With DFT (r2SCAN), we obtain for D023 Pd₃In ((001)-plane biaxial strain: -1%) (remark: doubtful: the average over energy may be far from the value at the Fermi level itself, and can even change the other way) a density of states within about 0.2 eV of the Fermi level of 0.364 states/eV per atom. Calculations on Y₅LiIn₄ (#123) (uniaxially strained by +2.4% along [100]) with MN15-L yield a density of states within about 0.2 eV of the Fermi level of 0.760 states/eV per atom. With DFT-LDA, we obtain for IrMn₈ (#139) (with the lattice vectors of IrNi₈) a density of states within about 0.2 eV of the Fermi level of 1.505 states/eV per atom. Calculations on VNi5 (Cmmm) (-3% uniaxial strain along [001]) with AM05 yield a density of states within about 0.2 eV of the Fermi level of 1.107 states/eV per atom. With mBEEF, we obtain for AmOCl (#129) (uniaxially strained by +0.75% along [110]) (remark: doubtful) a density of states within about 0.2 eV of the Fermi level of 1.484 states/eV per atom and a spin polarisation near the Fermi level of 100 %. With PBEsol+SOC, we obtain for Fe7Mn (Pmmm) a density of states within about 0.2 eV of the Fermi level of 1.179 states/eV per atom, a largest spin moment on one atom of 2.314 μB and a largest orbital moment on one atom, in size of 0.055 μB. With rVV10, we obtain for Al₃Cu₄ (#139) (uniaxially strained by +1% along [001]) a density of states within about 0.2 eV of the Fermi level of 0.202 states/eV per atom. With HLE17, we obtain for Ti₂Al₃ (#139) a density of states within about 0.2 eV of the Fermi level of 0.779 states/eV per atom. Calculations on Sc₂SbS (#166) with hybrid DFT (HSE06) yield a density of states within about 0.2 eV of the Fermi level of 0.375 states/eV per atom, a mean Fermi velocity of 5.806 10⁵ m/s, a shear modulus (Hill average) of 54.63 GPa, a Young's modulus (Hill average) of 135.1 GPa, an elastic constant C11 of 146.6 GPa and an elastic constant C12 of 39.21 GPa. Calculations on NiCuCl₆ (#148) with WC yield a density of states within about 0.2 eV of the Fermi level of 1.085 states/eV per atom. Calculations on Fe₃NiSi₄ (#146) with PBEsol+SOC yield a density of states within about 0.2 eV of the Fermi level of 0.497 states/eV per atom, a largest spin moment on one atom of 0.651 μB and a largest orbital moment on one atom, in size of 0.016 μB. With TASK, we obtain for Ni₅GaSe₂ (#139) ((001)-plane biaxial strain: -2%) a density of states within about 0.2 eV of the Fermi level of 0.468 states/eV per atom. Calculations on TbTeF (P4/nmm) with DFT-LDA yield a density of states within about 0.2 eV of the Fermi level of 4.112 states/eV per atom, a spin polarisation near the Fermi level of -97.44 % and a largest spin moment on one atom of 5.782 μB. Calculations on Pt₃SeS₃Te₂ (#156) with SCAN yield a density of states within about 0.2 eV of the Fermi level of 0.222 states/eV per atom. Calculations on NbCoNi2Al4 (P4/mmm) with DFT (r2SCAN) yield a density of states within about 0.2 eV of the Fermi level of 0.387 states/eV per atom, a spin polarisation near the Fermi level of -21.68 % and a largest spin moment on one atom of 1.378 μB. Calculations on CdSnGe₂P₃As (#1) with WC yield a density of states within about 0.2 eV of the Fermi level of 0.126 states/eV per atom.